Simulation summary

tetragonal Ta₃W₂Ru [#123] by r2SCAN meta-GGA → electronic density of states near the Fermi level (within about 0.4 eV) 0.493 states/eV per atom
cubic Pd₃PtSn₈ [#221] by LAK (remark: doubtful) → electronic density of states near the Fermi level (within about 0.4 eV) 0.383 states/eV per atom
rhombohedral Hf₂ZrTi₅N₈ [#160], Ti-site Cr (Cr_Ti) (site 4 of 5), 6.67% Cr by r2SCAN meta-GGA → electronic density of states near the Fermi level (within about 0.4 eV) 0.361 states/eV per atom, DOS spin polarization near EF -0.54 %, net magnetic moment of the simulation cell (spin only) 2.423 μB, maximum spin magnetic moment on a single atom 2.463 μB
orthorhombic titanium(III) oxide (Ti₂O₃) [#71] by r²SCAN+SOC → electronic density of states near the Fermi level (within about 0.4 eV) 0.502 states/eV per atom
monoclinic La₂Cu₂Ga [#12], Cu-site Au (Au_Cu), 1 in 14 by DFT (PBEsol) → electronic density of states near the Fermi level (within about 0.4 eV) 0.885 states/eV per atom
hexagonal Zr₃CuAl₃Ge₂ [#189] by r²SCAN+SOC → electronic density of states near the Fermi level (within about 0.4 eV) 0.331 states/eV per atom
V3Mo5N8 [P2/m], neutral V vacancy (site 1 of 2), 32-atom cell by DFT (PBEsol) → electronic density of states near the Fermi level (within about 0.4 eV) 0.360 states/eV per atom, DOS spin polarization near EF 4.50 %, net magnetic moment of the simulation cell (spin only) 0.384 μB, maximum spin magnetic moment on a single atom 0.453 μB
AuAg2Sn [I-4m2], Pd substituting for Au, 1 in 8 by DFT (PBEsol) → electronic density of states near the Fermi level (within about 0.4 eV) 0.236 states/eV per atom
tetragonal CeMo₂CSi₂ [#123], Si-site As (As_Si), 1 in 8 by DFT (PBEsol) → electronic density of states near the Fermi level (within about 0.4 eV) 1.359 states/eV per atom
2H-tantalum disulfide, Ta-site Hf (Hf_Ta), 1 in 8 by TASK (remark: doubtful: the cells may differ in a second way, such as a distortion that only some of them made, so their differences needn't come from the stated change) → electronic density of states near the Fermi level (within about 0.4 eV) 0.446 states/eV per atom
rock-salt cadmium oxide, O-site As (As_O), 1 in 16 by BLYP → electronic density of states near the Fermi level (within about 0.4 eV) 0.241 states/eV per atom
tetragonal BaCa₄Pd₅ [#123], Pd-site Au (Au_Pd) (13-fold site), 1 in 20 by r²SCAN+rVV10 → electronic density of states near the Fermi level (within about 0.4 eV) 0.304 states/eV per atom
tetragonal Ca₅SbP₂ [#140] by r²SCAN+D3(BJ) → electronic density of states near the Fermi level (within about 0.4 eV) 0.272 states/eV per atom
Ga3NAsSb [Cm], neutral N interstitial, 36-atom cell by r²SCAN-L → electronic density of states near the Fermi level (within about 0.4 eV) 0.124 states/eV per atom
cubic Zr₄Bi₃ [#220], neutral Zr interstitial (Zrᵢ), 28-atom cell by rMS-RPBEl → electronic density of states near the Fermi level (within about 0.4 eV) 0.699 states/eV per atom
monoclinic zirconium disilicide (ZrSi₂) [#15], Zr-site vanadium, 1 in 10 by r²SCAN+SOC → electronic density of states near the Fermi level (within about 0.4 eV) 0.308 states/eV per atom
tetragonal uranium oxyselenide (UOSe) [#129], Se-site Cl (Cl_Se), 12.5% Cl by DFT (PBEsol) (remark: doubtful) → electronic density of states near the Fermi level (within about 0.4 eV) 1.751 states/eV per atom, DOS spin polarization near EF 93.35 %
rhombohedral Pt₃In₄ [#166], neutral Pt interstitial (Ptᵢ), 28-atom cell by HSE12s → electronic density of states near the Fermi level (within about 0.4 eV) 0.357 states/eV per atom
Zr₂VSe₆, ultrathin sheet by DFT-LDA → electronic density of states near the Fermi level (within about 0.4 eV) 0.459 states/eV per atom, DOS spin polarization near EF 74.73 %, maximum spin magnetic moment on a single atom 1.403 μB
rhombohedral Ta₁₂Cr [#166] by HSE12 → electronic density of states near the Fermi level (within about 0.4 eV) 0.436 states/eV per atom
tetragonal Hf₂TaRu [#123], Hf-site Zr (Zr_Hf), 1 in 16 by r2SCAN meta-GGA → electronic density of states near the Fermi level (within about 0.4 eV) 0.806 states/eV per atom
hexagonal HfTi₆SiC₄ [#187] by HSEsol → electronic density of states near the Fermi level (within about 0.4 eV) 0.312 states/eV per atom
monoclinic Zr₃Nb₄N₇ [#8] by HSE06 hybrid DFT → electronic density of states near the Fermi level (within about 0.4 eV) 0.220 states/eV per atom
orthorhombic YWO₄ [#65], neutral W antisite on the Y site (W_Y), 24-atom cell by MS-PBEl → electronic density of states near the Fermi level (within about 0.4 eV) 0.424 states/eV per atom